Calculated properties

r²SCAN predicts that B2O3 (010) [Cc] has a surface energy per unit area of 0.82 J m-2. As measured, B2O3 (phase not stated) has a mean surface energy of 0.096 J/m² (solid).
r²SCAN predicts that BePdF6 [P21/c] has a volume of 11.8 A^3/atom.